Simulation summary

Compound, System, Functional, Remark, Quadrupole coupling C_Q of ¹⁷O [MHz], Field-gradient asymmetry η
a-InGaZnO4, "O atom (bonded to 3 Ga; 3.77 Å from the defect) at an O vacancy (charge +2; the missing O was bonded to 2 In and 1 Zn; nearest metals In at 2.0 Å, In at 2.1 Å, Zn at 2.8 Å, Zn at 3.5 Å and Ga at 3.6 Å)", r²SCAN, such values missed their lab check; a learned potential made the glass; includes a lasting rearrangement of the glass, 5.88, 0.34